{"formula": "monoclinic Ga2O3", "case": "(Zn(Ga) + F(O)) complex, charge +1, spin 1/2, on the Ga site with 4 O at a mean 1.84 Å and the O site with 3 Ga at a mean 1.91 Å, about C1 symmetry, nucleus: Ga with 4 O at 1.82 to 1.90 Å, 1.9 Å from the atom with the most spin", "xc": "r²SCAN on HSE06 geometries", "quadrupole coupling eQVzz/h of ⁶⁹Ga [MHz]": 27.0, "net spin on the atom (in its Voronoi cell) [electrons]": -0.005}
{"formula": "single Zr adatom on bare CoSi2(111), ending in a Si-Co-Si trilayer", "xc": "rev-vdW-DF2", "remark": "the same calculation in r2SCAN+rVV10 missed its lab check on barriers", "hopping diffusion barrier in the easiest direction [eV]": 1.482}
{"formula": "bixbyite In2O3", "case": "(O(i) + Sn(In)) complex, defect charge +1, C1 point symmetry", "xc": "HSE06 at r²SCAN's lattice", "bond length O-O (at the defect) [Å]": 1.447}
{"formula": "adsorbate-free Cu (111) facet", "case": "C atom (in CH3; bonded to 3 H, and to 3 Cu of the surface) of the adsorbed product of the step AlMe3 → AlMe2* + Me*, at a coverage of 1.14/nm²", "xc": "RPBE ΔSCF on r²SCAN+rVV10 geometries", "remark": "its lab check passed, but had no case like this; the product may have lower forms", "core-level C 1s binding energy (from the Fermi level, calibrated to one measured line) [eV]": 283.70}